Calculated properties

crystal  space group  system  theory  remark  result
rhombohedral AuAg3  R-3m, no. 166  -  PBEsol  -  density of states within about 0.2 eV of the Fermi energy 0.255 states/eV per atom; average Fermi velocity 13.28 10⁵ m/s
monoclinic Ni3Ga2Sb2  C2/m, no. 12  (110) face, 3.6 Å film  LDA  -  density of states within about 0.2 eV of the Fermi energy 0.599 states/eV per atom
D022 NbNi3  -  -  WC  -  density of states within about 0.2 eV of the Fermi energy 0.415 states/eV per atom; average Fermi velocity 4.053 10⁵ m/s
cubic GdPt3  Pm-3m, no. 221  (111) face, 11.8 Å film  PBEsol  -  density of states within about 0.2 eV of the Fermi energy 0.885 states/eV per atom; spin polarisation in the vicinity of the Fermi level 2.47 %; largest local magnetic moment (spin contribution) 6.921 Bohr magnetons
η-AuSn4  Ccce, no. 68  (001) face, 12.9 Å film  PBE  -  density of states within about 0.2 eV of the Fermi energy 0.473 states/eV per atom
tetragonal Na2Au  I4/mcm, no. 140  -  PBE+D4  -  density of states within about 0.2 eV of the Fermi energy 0.301 states/eV per atom
tetragonal ordered Hf0.5Ti0.5N  P4/nmm, no. 129  (100) face, 4.7 Å film  SCAN  -  density of states within about 0.2 eV of the Fermi energy 0.460 states/eV per atom
C49 TiSi2  Cmcm, no. 63  (100) face, 5.3 Å film  RPBE  -  density of states within about 0.2 eV of the Fermi energy 0.921 states/eV per atom
ZnO  -  (10-10) slab, about 8 Å thick, with Se for the outermost O  PBE+D4  doubtful  density of states within about 0.2 eV of the Fermi energy 0.141 states/eV per atom
NbN  -  (11-20) slab, about 9 Å thick, with Ta for the outermost Nb  PBE  -  density of states within about 0.2 eV of the Fermi energy 0.533 states/eV per atom
orthorhombic ordered NiGe0.5Si0.5  Pmn21, no. 31  (010) face, 10.7 Å film  optB88-vdW  -  density of states within about 0.2 eV of the Fermi energy 0.470 states/eV per atom
Ti3MoCN  Imm2  (010) surface, 4.2 Å film  PBE+rVV10L  -  density of states within about 0.2 eV of the Fermi energy 0.837 states/eV per atom
CoCuAl  -  (100) slab, about 7 Å thick, with In for the outermost Al  vdW-DF  -  density of states within about 0.2 eV of the Fermi energy 0.894 states/eV per atom; spin polarisation in the vicinity of the Fermi level -34.83 %; largest local magnetic moment (spin contribution) 1.337 Bohr magnetons
monoclinic TaSnS4  P2/m, no. 10  free-standing 2D crystal, 3 layers  PBE+D3(BJ)  -  density of states within about 0.2 eV of the Fermi energy 0.404 states/eV per atom
orthorhombic Mo3Al  Immm, no. 71  -  LDA  -  density of states within about 0.2 eV of the Fermi energy 0.777 states/eV per atom; average Fermi velocity 3.662 10⁵ m/s
monoclinic WIrO4  P21/c, no. 14  (001) face, 5.2 Å film  LDA  -  density of states within about 0.2 eV of the Fermi energy 0.582 states/eV per atom
TaNbN2  P-6m2  -  PBE  -  density of states within about 0.2 eV of the Fermi energy 0.185 states/eV per atom; average Fermi velocity 4.586 10⁵ m/s
orthorhombic ordered Hf0.5Ti0.5Si  Pmn21, no. 31  (100) face, 7.4 Å film  AM05  -  density of states within about 0.2 eV of the Fermi energy 0.585 states/eV per atom
Ti2HfCN2  Imm2  (010) surface, 6.5 Å film  PBE  -  density of states within about 0.2 eV of the Fermi energy 0.345 states/eV per atom
orthorhombic TaW  Imma, no. 74  (010) face, 4.6 Å film  PBE  -  density of states within about 0.2 eV of the Fermi energy 1.220 states/eV per atom
hcp Cd  P63/mmc, no. 194  (0001) face, 22.6 Å film  PBE  -  density of states within about 0.2 eV of the Fermi energy 0.216 states/eV per atom
hexagonal AgIn  P-6m2, no. 187  (11-20) face, 8.1 Å film  PBE  doubtful  density of states within about 0.2 eV of the Fermi energy 0.268 states/eV per atom
NbZrS2Te2  P2/m  -  rev-vdW-DF2  -  density of states within about 0.2 eV of the Fermi energy 0.533 states/eV per atom
monoclinic Bi2InSbTe6  Cm, no. 8  -  PBE+D3(BJ)  doubtful  density of states within about 0.2 eV of the Fermi energy 0.062 states/eV per atom